| compound | space group | case | method | (0/1+) donor level above the valence band [eV] | (0/1+) donor level below the conduction band [eV] |
|---|---|---|---|---|---|
| Al2Mg3O12Si3 | Ia-3d | P_Si | r²SCAN with HSE06 band edges | 5.78 | 1.27 |